[DFT-r2SCAN] HfZrO4 [P21], lithium in an interstitial position, alloy with an ordered atomic arrangement (remark: a lower state may be missing): number of singly occupied orbitals in the +1 charge state = 0.0, number of singly occupied orbitals in the 0 charge state = 1
[DFT-r2SCAN] rhombohedral BaTiO3, palladium in an interstitial position (remark: the spin is unsure; a lower state may be missing): number of singly occupied orbitals in the +4 charge state = 2, number of singly occupied orbitals in the +3 charge state = 1, number of singly occupied orbitals in the +2 charge state = 0.0, number of singly occupied orbitals in the +1 charge state = 1, number of singly occupied orbitals in the 0 charge state = 0.0, local magnetic moment on the Pd atom in charge state +4, within its PAW sphere = 0.37 μB